Simulation summary

With r2SCAN with a full core hole, we obtain for the O atom (of those within 4 Å) whose 1s level changes most at an O vacancy (charge +2) in amorphous In-Zn mixed oxide with a molar In-to-Zn ratio of 1:3 (remark: such values missed their lab check; a learned potential made the glass; some sites include a lasting rearrangement of the glass) an O K-edge XAS centroid (528–548 eV, 1 eV broadening, calibrated to the measured ZnO peak), averaged over the 14 sites bonded to 1 In and 3 Zn of 538.53 eV, a centroid of the O K-edge X-ray absorption spectrum between 528 and 548 eV, broadened by 1 eV, aligned to the experimental peak of ZnO and averaged over the 8 sites where O is coordinated by 4 Zn of 538.60 eV, an average defect-induced shift in the oxygen K-edge absorption onset over 34 sites, each referenced to the same atom without the defect of -0.16 eV, a displacement of the oxygen K-edge absorption threshold energy from the same atom's defect-free value, minimum over 34 sites of -1.01 eV, a ΔE_onset (O K-edge XAS, same atom with defect minus without, max over 34 sites) of 0.52 eV and a SD (1σ) of the shift in O K-edge XANES onset energy over 34 sites of 0.36 eV.

Calculations on a random O atom in amorphous In-Ga oxide (In:Ga = 2:1) (defect-free) with LAK with a full core hole on r2SCAN geometries (remark: such values missed their lab check; a learned potential made the glass) yield an O K-edge absorption centroid (528–548 eV, 1 eV broadening, calibrated to the measured ZnO peak, maximum over 64 sites) of 538.95 eV, a 1σ of the O K-edge XANES centroid (N = 64 sites) of 0.26 eV, an O K-edge XAS centroid (528–548 eV, 1 eV broadening, calibrated to the measured ZnO peak), averaged over the 10 sites bonded to 2 In and 1 Ga of 538.42 eV, an O K-edge XAS centroid (528–548 eV, 1 eV broadening, calibrated to the measured ZnO peak), averaged over the 10 sites bonded to 2 In and 2 Ga of 538.55 eV, a centroid of the O K-edge X-ray absorption spectrum between 528 and 548 eV, broadened by 1 eV, aligned to the experimental peak of ZnO and averaged over the 7 sites where O is coordinated by 3 In of 538.26 eV and an O K-edge XAS centroid (528–548 eV, 1 eV broadening, calibrated to the measured ZnO peak), averaged over the 18 sites bonded to 3 In and 1 Ga of 538.38 eV.